First-principles data

Q: What does r²SCAN give for a (001) slab of As₄B₂BeSi (I4̄) (remark: may be polar)?
A: The surface energy is 1.3 J m-2.

Task: estimate the r2SCAN+rVV10 result for a (331) slab of nitrogen(III) fluoride (Fd3̄) (remark: perhaps lowered by a distortion).
Answer: surface energy 0.0 J m-2

Task: estimate the r²SCAN result for a (001) slab of MgN₃Ti₂ (Immm).
Answer: surface energy 1.3 J m-2

Task: estimate the r²SCAN result for a (1̄11) slab of AsBrI₆Mg₂ (P1̄).
Answer: surface energy 0.1 J m-2

Task: estimate the r²SCAN result for a (107) slab of As₂Ba₃F₄Mg₂ (I4/mmm).
Answer: surface energy 0.7 J m-2

Q: What does r²SCAN give for a (101̄3) slab of ErMg₂S₃ (P3̄m1)?
A: The surface energy is 0.7 J m-2.

Task: estimate the r²SCAN result for a (110) slab of InLa₃Po₆ (Cmc2₁).
Answer: surface energy 0.3 J m-2

Q: What does r²SCAN give for the (20-1) surface of Y3HfInAlSi4 (Pm)?
A: The surface energy is 1.0 J m-2.

Q: What does r²SCAN give for a (112̄1) slab of Ba₂Ge (P6̄2m)?
A: The surface energy is 0.5 J m-2.

Q: What does r²SCAN give for a (112̄2) slab of AlB2-type zirconium diboride?
A: The surface energy is 3.1 J m-2.

Q: What does r²SCAN give for the (11-20) surface of LaWN3 (R3c)?
A: The surface energy is 1.4 J m-2.

Q: What does r²SCAN give for a (201̄) slab of Al₃AsS₃ (Cm) (remark: may be polar)?
A: The surface energy is 0.7 J m-2.

Task: estimate the r²SCAN result for a (331) slab of D03 Co₃Fe.
Answer: surface energy 2.6 J m-2

Q: What does r²SCAN give for a (001) slab of GeO₄Sn (I4₁/a)?
A: The surface energy is 0.8 J m-2.

Task: estimate the r²SCAN result for the (110) surface of SrLaGa3O7 (Cmm2).
Answer: surface energy 1.5 J m-2

Q: What does r2SCAN+rVV10 give for a (101) slab of Cu₂Ge₃Li₆Zn (Imm2)?
A: The surface energy is 0.9 J m-2.

Q: What does r²SCAN give for a (0001) slab of FeO₆Pb₂Ru (R3) (remark: may be polar)?
A: The surface energy is 0.9 J m-2.

Task: estimate the r²SCAN result for a (001) slab of GeP₂Pt₂S (P2₁).
Answer: surface energy 1.1 J m-2

Task: estimate the r²SCAN result for a (102) slab of chalcopyrite copper aluminium diselenide.
Answer: surface energy 0.5 J m-2

Q: What does r²SCAN give for a (310) slab of Ge₂MnO₆ (Pnnm)?
A: The surface energy is 1.1 J m-2.

Q: What does r2SCAN+rVV10 give for the (112) surface of MnRhZr2Te2 (P-4m2) (no spin)?
A: The surface energy is 1.6 J m-2.

Task: estimate the r2SCAN+D4 result for a (001) slab of HfPo (P4/nmm).
Answer: surface energy 0.2 J m-2

Q: What does r²SCAN give for a (112̄1) slab of Cd₄STe₃ (P3m1)?
A: The surface energy is 0.3 J m-2.

Task: estimate the r²SCAN result for a (100) slab of GdO₆Ti₂Tl (Pmc2₁).
Answer: surface energy 0.4 J m-2

Task: estimate the r²SCAN result for a (101̄1) slab of Ba₃NSb (P6₃/mmc).
Answer: surface energy 0.5 J m-2

Task: estimate the r²SCAN result for a (100) slab of BC₂P (Pna2₁).
Answer: surface energy 2.4 J m-2

Task: estimate the r²SCAN result for the (102) surface of ZrCuSiAs-type LaZnAsO (P4/nmm).
Answer: surface energy 0.7 J m-2

Task: estimate the r²SCAN result for a (010) slab of AuCsORb₈ (Cmcm).
Answer: surface energy 0.1 J m-2

Task: estimate the r²SCAN result for the (103) surface of Cu2In9O2N6 (I-4m2).
Answer: surface energy 1.0 J m-2

Q: What does r²SCAN give for a (211) slab of La₂O₄Sr (I4̄2d)?
A: The surface energy is 1.0 J m-2.

Q: What does r2SCAN+rVV10 give for a (011̄3) slab of NaPS₂Sc₂ (P3̄m1)?
A: The surface energy is 0.8 J m-2.

Task: estimate the r²SCAN result for the (110) surface of TiRu4Si3 (I41/amd).
Answer: surface energy 2.1 J m-2